Calculated properties

Formula	System	Functional	Remark	¹⁷O quadrupolar coupling constant C_Q [MHz]	EFG asymmetry parameter η
amorphous InGaZnO4 of low density (5.24 g/cm³)	O atom (bonded to 2 In, 1 Ga and 1 Zn; 2.60 Å from the defect) at an O vacancy (charge +2; the missing O was bonded to 2 In and 2 Zn; nearest metals In at 2.4 Å, Zn at 2.4 Å, Zn at 2.5 Å, In at 2.7 Å and Ga at 3.4 Å)	r²SCAN	such values missed their lab check; a learned potential made the glass	-1.93	0.07